First-principles data

Q: What does r²SCAN give for the (041) surface of BaPtZn$_{2}$ (space group Cmcm)?
A: The specific surface energy is 0.74 J/m2.